With r²SCAN, we obtain for the (010) surface of Sc₃CoAg₂ (Cmmm) (6.8 Å thick) a mean NN distance of 2.733 Å, a distance between the top and bottom atomic planes of the slab of 4.823 Å and a min. internuclear distance of 2.522 Å. With r²SCAN, we obtain for the (110) surface of CaYAuAg (F4̄3m) (7.6 Å thick) a mean NN distance of 3.009 Å, a distance between the top and bottom atomic planes of the slab of 5.466 Å and a min. internuclear distance of 2.887 Å. Calculations on the (010) surface of Ru₃CuAl₈ (Immm) (8.3 Å thick) with r²SCAN yield a mean NN distance of 2.537 Å, a distance between the top and bottom atomic planes of the slab of 6.776 Å and a min. internuclear distance of 2.482 Å. With r²SCAN, we obtain for the (100) surface of Ti₂Se (C2/m) (6.9 Å thick) a mean NN distance of 2.599 Å, a distance between the top and bottom atomic planes of the slab of 4.791 Å and a min. internuclear distance of 2.548 Å. With PBEsol, we obtain for a (11-20) film of InGaTe (about 8 Å thick, with Y for the outermost In) a mean NN distance of 2.815 Å, a thickness between the outermost atoms of 7.334 Å and a substituent–host nearest-neighbor distance in the film of 2.857 Å. Calculations on the (100) surface of FePd₂Cu (I4/mmm) (3.9 Å thick) with PBEsol yield a mean NN distance of 2.530 Å, a distance between the top and bottom atomic planes of the slab of 1.986 Å and a min. internuclear distance of 2.519 Å. Calculations on the (110) surface of SrGeN2 (I-42d) (4.0 Å film) with HSE06 yield a mean NN distance of 1.933 Å, a distance between the top and bottom atomic planes of the slab of 2.409 Å and a min. internuclear distance of 1.733 Å. With HSE06+D3, we obtain for a sheet of ZrSnS3Se (Cm) (1 layer) a mean NN distance of 2.570 Å, a thickness between the outermost atoms of 3.067 Å, a lattice parameter a of 3.683 Å and a b of 6.480 Å. With r²SCAN, we obtain for the (100) surface of NbPd₂ (I4/mmm) (10.0 Å thick) a mean NN distance of 2.672 Å, a distance between the top and bottom atomic planes of the slab of 8.341 Å and a min. internuclear distance of 2.630 Å. With r²SCAN, we obtain for the (11-20) surface of AuSn2Bi (R3m) (8.5 Å film) a mean NN distance of 2.833 Å, a distance between the top and bottom atomic planes of the slab of 7.112 Å and a min. internuclear distance of 2.730 Å. With r²SCAN, we obtain for the (010) surface of Y₂ZnSn (P2₁/m) (6.3 Å thick) a mean NN distance of 2.871 Å, a distance between the top and bottom atomic planes of the slab of 4.593 Å and a min. internuclear distance of 2.728 Å. Calculations on the (110) surface of Cu8As (I4/mmm) (10.8 Å film) with r²SCAN yield a mean NN distance of 2.498 Å, a distance between the top and bottom atomic planes of the slab of 8.951 Å and a min. internuclear distance of 2.478 Å. With HSE06, we obtain for the (110) surface of K2OsBr6 (C2/m) (11.7 Å film) a mean NN distance of 2.683 Å, a distance between the top and bottom atomic planes of the slab of 9.051 Å and a min. internuclear distance of 2.454 Å. Calculations on a (110) surface slab of Al₂SbBi (t ≈ 9 Å, outermost Bi atoms replaced with As) with PBEsol yield a mean NN distance of 2.575 Å, a thickness between the outermost atoms of 7.093 Å and a substituent–host nearest-neighbor distance in the film of 2.460 Å. With HSE06, we obtain for the (0001) surface of YBiO3 (R-3) (14.8 Å film) a mean NN distance of 2.213 Å, a distance between the top and bottom atomic planes of the slab of 12.59 Å and a min. internuclear distance of 2.108 Å. Calculations on the (110) surface of MgIn₂Ga (I4̄m2) (4.4 Å thick) with r²SCAN yield a mean NN distance of 2.998 Å, a distance between the top and bottom atomic planes of the slab of 2.830 Å and a min. internuclear distance of 2.954 Å. With r²SCAN, we obtain for the (110) surface of GeTe (P4/m) (13.8 Å thick) a mean NN distance of 2.697 Å, a distance between the top and bottom atomic planes of the slab of 11.45 Å and a min. internuclear distance of 2.650 Å. Calculations on the (112̄0) surface of ordered W₀.₂₅Mo₀.₇₅Ru (P6̄m2) (4.1 Å thick) with r²SCAN yield a mean NN distance of 2.516 Å, a distance between the top and bottom atomic planes of the slab of 2.533 Å and a min. internuclear distance of 2.421 Å. Calculations on a 2D form of TaV₃Te₈ (R3̄m) (2L) with r²SCAN+D3(BJ) yield a mean NN distance of 2.710 Å, a thickness between the outermost atoms of 10.64 Å and a mean interlayer distance of 6.907 Å. Calculations on the (101̄1) surface of ZrGe₂O₆ (P3̄1m) (12.4 Å thick) with HSE06 yield a mean NN distance of 1.863 Å, a distance between the top and bottom atomic planes of the slab of 11.56 Å and a min. internuclear distance of 1.782 Å. Calculations on the (11-20) surface of Ni2SnSb (P-6m2) (9.8 Å film) with r²SCAN yield a mean NN distance of 2.514 Å, a distance between the top and bottom atomic planes of the slab of 7.951 Å and a min. internuclear distance of 2.479 Å. With HSE06, we obtain for the (100) surface of GaB2P3 (Imm2) (10.1 Å film) a mean NN distance of 2.014 Å, a distance between the top and bottom atomic planes of the slab of 9.039 Å and a min. internuclear distance of 1.925 Å. With PBEsol, we obtain for a (110) film of Ba2AuSb (about 12 Å thick (on the ordered crystal's own axes), with As for the outermost Sb) a mean NN distance of 3.316 Å, a thickness between the outermost atoms of 8.406 Å and a substituent–host nearest-neighbor distance in the film of 3.300 Å. With HSE06, we obtain for the (001) surface of Tl₂HgBr₄ (C2/m) (7.4 Å thick) a mean NN distance of 2.818 Å, a distance between the top and bottom atomic planes of the slab of 4.647 Å and a min. internuclear distance of 2.482 Å.